compound & space group & system & functional & remark & result \\
\hline
ordered YCuGe$_{0.5}$Sn$_{0.5}$ (11$\bar{2}$0) & P3m1, trigonal & 4.4 Å thick film & HSE06 & - & theoretical energy gap 0.34 eV \\
BeSiSb$_2$ & I$\bar{4}$2d, tetragonal & - & r²SCAN & - & theoretical largest E$_g$ near the Fermi energy 0.625 eV; theoretical occupied-unoccupied gap 0.625 eV \\
YAuBi2 & P4/mmm & neutral Au-on-Bi antisite, 32-atom cell, from the pure elements & HSE06 & doubtful: it includes the strain energy of another functional's geometry & E$_{form}$ -0.22 eV \\
ZrTi$_2$GeO$_8$ (100) & Cmm2, orthorhombic & 9.7 Å thick film & HSE06 & - & mean NN distance 1.859 Å; separation of the film's two opposite outermost atomic planes 8.962 Å; min. internuclear distance 1.768 Å \\
ilmenite-type nickel titanium trioxide & - & As$_{Ni}$, 1 out of 8 & r²SCAN & not the ground state & theoretical largest E$_g$ near the Fermi energy 1.940 eV; theoretical occupied-unoccupied gap 0.000 eV \\
Fe & R-3m & (0001) surface, 7.7 Å film & HSE06 & - & net spin moment 2.86 μB/atom \\
Cd4MgHgZn2Te8 & Imm2 & - & PET-OMAD-S+D3(BJ) (machine-learned potential) & - & volume per atom 31.3 Å³ per atom \\
CoPt$_3$ (11$\bar{2}$0) & R$\bar{3}$m, rhombohedral & 8.2 Å thick film & PBEsol & - & net spin moment 0.73 μB/atom \\
ordered Mg$_{0.5}$Cd$_{0.5}$Te (010) & Cm, monoclinic & 4.6 Å thick film & BLYP & doubtful: it includes the strain energy of another functional's geometry & γ$_{surf}$ 0.18 J/m² \\
Fe$_7$GaN$_2$ & Fm$\bar{3}$m, cubic & v$_{Fe}^{×}$ (12-fold site), calculated in a cell of 40 atoms & r²SCAN & - & mean outward NN displacement Δr around the defect 0.079 Å; largest host-atom relaxation distance 0.079 Å \\
Ca2MgSbBi & Cmc21 & (100) surface, 9.4 Å film & N12-SX & - & theoretical energy gap 0.76 eV \\
ordered LaBiO$_2$I$_{0.5}$Br$_{1.5}$ & I4mm, tetragonal & - & r2SCAN+D3(BJ) & - & hole effective mass (harmonic mean over directions) 1.643 m_0; median energy of optical excitations 6.519 eV; ΔH$_{mix}$ relative to LaBiO$_2$I$_2$ (P4mm) and LaBiO$_2$Br$_2$ (P4mm) 17.42 meV per atom \\